{"formula": "Sr2PbI6", "sg": "R-3m", "xc": "DFT-HSE06", "calculated E_g (direct) [eV]": 3.20}
{"formula": "orthorhombic Na2CuAs", "sg": "Cmcm, no. 63", "xc": "HSEsol", "calculated E_g (direct) [eV]": 1.33, "mass per unit volume [g/cm3]": 3.72, "signed distance to the hull of all other phases (positive above) [meV atom⁻¹]": -33}
{"formula": "Ca2MgP2", "sg": "Cmc21", "xc": "DFT-HSE06", "calculated E_g (direct) [eV]": 2.39}
{"formula": "AgScSe2", "sg": "R-3m", "xc": "DFT-HSE06", "calculated E_g (direct) [eV]": 2.23}
{"formula": "K2Al2As2O7", "sg": "P-3m1", "xc": "DFT-HSE06", "calculated E_g (direct) [eV]": 5.71}
{"formula": "monoclinic Na4Al3Si3O12(O2)", "sg": "C2, no. 5", "xc": "DFT-r2SCAN", "calculated E_g (direct) [eV]": 0.98}
{"formula": "rhombohedral TlMgVO4", "sg": "R3, no. 146", "xc": "DFT-HSE06", "calculated E_g (direct) [eV]": 4.79}
{"formula": "cubic perovskite CsCaF3", "sg": "Pm-3m", "xc": "DFT-r2SCAN", "calculated E_g (direct) [eV]": 8.07}